Calculated properties

[v2-sregTM] MgYPdAg (F-43m), (110) surface, 21.6 Å film: workfunction = 3.45 eV
[DFT (PBEsol)] Mn6 Si1 V5(010) (Cmmm), 18.0 Å film (remark: doubtful): workfunction = 5.02 eV
[r2SCAN meta-GGA] Ag1 Al1 Y1(11-20) (P-6m2), 6.9 Å film (remark: doubtful: the cells may differ in a second way, such as a distortion that only some of them made, so their differences needn't come from the stated change): workfunction = 3.84 eV
[r2SCAN meta-GGA] Ag1 Cu1 Zn2(100) (I-4m2), 7.4 Å film (remark: doubtful): workfunction = 4.27 eV
[DFT (PBEsol)] Ir4 Zn5(110) (I4/mmm), 11.2 Å film: workfunction = 5.19 eV
[v2-sregTM] Pu(110) (Fddd), 10.3 Å film: workfunction = 3.54 eV
[r2SCAN meta-GGA] Ga1 Ti1 Zn1(11-20) (P-6m2), 12.5 Å film: workfunction = 4.68 eV
[HISS] Ge4 Rh1(10-10) (P3121), 3.6 Å film: workfunction = 4.82 eV
[AM05] CaAgCuSi2 (I-4m2), (100) surface, 8.2 Å film: workfunction = 3.66 eV
[DFT (PBEsol)] In1 Mg1 Pt1(100) (I4mm), 13.9 Å film: workfunction = 3.99 eV
[DFT (PBEsol)] Nb1 Pt1 S1 Se1 Te2, 2D form (remark: doubtful): workfunction = 4.46 eV
[r2SCAN meta-GGA] RhPt2Bi4 (C2/m), (001) surface, 12.1 Å film: workfunction = 4.26 eV